Simulation summary

formula; symmetry; system; theory; remark; lowest Γ-point phonon frequency excluding acoustic modes (imaginary reported as negative) [cm^-1]
cubic TiNiAl2; #225; -; r2SCAN; doubtful; 170.5
Nb2Si2CGe3; Amm2; -; PET-OMat-S (machine-learned potential); -; -88.17
trigonal ordered In0.25Ga0.75Se; #156; -; SevenNet-l3i5+D3(BJ) (machine-learned potential); -; 16.07
orthorhombic ordered Sn0.5Si0.5; #51; -; LDA; -; 57.63
2H-tungsten diselenide; #194; +2% isotropic strain within the (0001) plane; r²SCAN+rVV10; -; 20.71
tetragonal FeRh2Pd; #99; -; PET-OMat-S (machine-learned potential); -; 97.10
AgAlSSe; R3m; -; PET-MAD-S 1.6 (machine-learned potential); -; 46.11
HfZr2TaSi4; Pmm2; -; PET-OMat-S (machine-learned potential); -; -52.15
trigonal Al3NP2; #156; +3% (0001) biaxial strain, out-of-plane dimension fixed; r2SCAN; -; 106.2
rhombohedral ordered Ge0.25Si0.75; #160; +1.5% (0001) biaxial strain, out-of-plane dimension fixed; Tersoff (force field); -; 142.0
LiLaI4; Pmc21; -; PET-MAD-S 1.6 (machine-learned potential); -; 24.72
rock-salt LaP; Fm-3m; -1.2% biaxial strain in the (001) plane; PBE; -; 142.4
orthorhombic ordered Cd0.5Hg0.5Se0.5Te0.5; #25; -; PBE; -; 23.32
tin monosulfide (SnS); -; ultrathin sheet; PET-OMat-S (machine-learned potential); -; 53.46
cubic CoAuCuIn; #216; -; PET-OMat-S (machine-learned potential); -; 121.0
CuAu-ordered silver indium selenide; -; -; PBEsol; -; 33.40